## CrSe3 (P21/c)
r2SCAN+rVV10 results
m_e* along b: 0.44 m_e
electron effective mass along the c axis: 0.71 m_e
effective electron mass along a*: 14 m_e